DFT results

Formula  Symmetry  Functional  Density of states within about 0.4 eV of the Fermi level [states/eV per atom]
C2 Mo2 Nb1 W1  P2$_1$  HISS  0.368